I-4 Ti3Ge(101) on Pmc21 ScAlN2(100) [wurtzite (11-20)]
functional: r2SCAN+rVV10
closest atomic contact across the interface: 1.91 Å
interfacial dipole shift: -0.19 eV

AlGaN₂(0001̄)–Pd₃B interface
functional: DFT-r2SCAN
interfacial energy per unit area (γ_int): 1.84 J/m²

RbPrSe₂(101̄4) (R3̄m)/B₆As(101̄1) (R3̄m) heterostructure
functional: r2SCAN+rVV10 with HSE06 band edges
remark: 4f levels left out
hole barrier from the film into the substrate: 0.11 eV
electron barrier from the substrate into the film: -0.76 eV

O-terminated diamond(111)–Zr₅Si₃ interface
functional: DFT-r2SCAN
interfacial energy per unit area (γ_int): -5.46 J/m²

Fm-3m CaF2(110) on P42/mnm RuO2(100)
functional: r2SCAN+rVV10
remark: an idealized interface; this method failed its lab check
high-frequency (clamped-ion) inverse interface capacitance: 8.0 m²/F
EOT adder in the frozen-ion approximation: 2.8 Å

Pm-3m YPd3(110) on Pca21 HfO2(110)
functional: r2SCAN+rVV10
remark: this method failed a lab check: work of separation
W_sep: 1.71 J/m²

oxygen at an interfacial interstitial position in the TiGe₂(010)/Ge(001) contact, impurity sheet density 1.24×10¹⁴ cm⁻²
functional: DFT-r2SCAN
remark: another sort of site lies lower; the contact is strongly strained; an idealized interface; this method failed its lab check
dopant segregation energy (interface minus Ge bulk): -2.18 eV
segregation energy E_seg from the TiGe₂ interior: -1.91 eV
partition energy ΔE_part (TiGe₂ − Ge): -0.27 eV

film of largely disordered Ca on a-HfO₂, interfacial oxygen 4.5 nm⁻²
functional: r2SCAN with HSE06 band edges
remark: a learned potential made the glass; doubtful
hole barrier height: 4.649 eV

film of crystalline Zr on a-HfO₂
functional: DFT-r2SCAN
remark: a learned potential made the glass; this method failed its lab check
Φ_m,eff: 3.606 eV

MoN on Ge(001)
functional: r2SCAN with HSE06 band edges
remark: this method failed its lab check
electron barrier height: 0.71 eV
hole barrier height: -0.06 eV

film of crystalline NbScC₂ on a-HfO₂, interfacial oxygen 2 nm⁻²
functional: DFT-r2SCAN
remark: a learned potential made the glass; this method failed its lab check
Φ_m,eff: 3.468 eV

TiSi(001) (Pnma)/AlInP₂(100) (P4̄m2) [zincblende (110)] junction
functional: r2SCAN+rVV10
closest atomic contact across the interface: 2.27 Å
interfacial dipole shift: -0.62 eV